First-principles data

* Li$_2$Pd$_5$P$_3$ [Cmc2$_1$]: r2SCAN meta-GGA formation energy -0.53 eV per atom
* Nb$_2$AlC MAX phase [P6$_3$/mmc]: r2SCAN meta-GGA formation energy -0.60 eV per atom
* BiGeTe$_3$ [P-31m]: r2SCAN+D4 formation energy -0.19 eV per atom
* Ca$_2$(O$_2$)F$_2$ [C2/m]: r2SCAN+rVV10 formation energy -3.25 eV per atom
* Zr2TaTe6 [C2/m]: r2SCAN meta-GGA formation energy -0.82 eV per atom
* Ti$_6$N [P-31m]: r2SCAN meta-GGA formation energy -0.60 eV per atom
* FeCo$_8$ [I4/mmm]: r2SCAN meta-GGA formation energy -0.01 eV per atom
* CaMoN$_3$ [C2/m]: r2SCAN meta-GGA formation energy -0.76 eV per atom
* La$_3$BiO$_6$ [R-3]: r2SCAN meta-GGA formation energy -3.05 eV per atom
* Ca2Sn3O8 [R-3m]: r2SCAN meta-GGA formation energy -2.33 eV per atom
* Cs$_2$MgSn [Cmcm]: r2SCAN meta-GGA formation energy -0.25 eV per atom
* hexagonal WN [P-6m2]: r2SCAN meta-GGA formation energy -0.15 eV per atom [experiment: formation enthalpy = -24.5 kJ/mol, or -0.127 eV/atom (δ, WC-type, 298 K)]
* KAuGa [P213]: r2SCAN meta-GGA formation energy -0.34 eV per atom
* TaVB [P4$_2$/mnm]: r2SCAN meta-GGA formation energy -0.02 eV per atom
* Ba$_2$TaO$_4$ [I4/mmm]: r2SCAN meta-GGA formation energy -3.06 eV per atom
* BaSc$_2$Te$_4$ [Pnma]: r2SCAN meta-GGA formation energy -1.66 eV per atom
* Ti$_2$CS [P6$_3$/mmc]: r2SCAN meta-GGA formation energy -1.43 eV per atom
* YZr5N6 [P-3m1]: r2SCAN meta-GGA formation energy -1.95 eV per atom
* LaY$_2$Au$_3$ [Cmmm]: r2SCAN meta-GGA formation energy -0.88 eV per atom
* Sc$_4$Ga$_2$O [I4/mmm]: r2SCAN meta-GGA formation energy -1.34 eV per atom
* Y$_3$Rh$_2$Cd$_3$ [P-62m]: r2SCAN meta-GGA formation energy -0.61 eV per atom
* Zn2InSbO6 [R3]: r2SCAN meta-GGA formation energy -1.68 eV per atom
* Y$_2$Ge [Cmcm]: r2SCAN meta-GGA formation energy -0.75 eV per atom
* SrS3 [Pc]: r2SCAN meta-GGA formation energy -1.20 eV per atom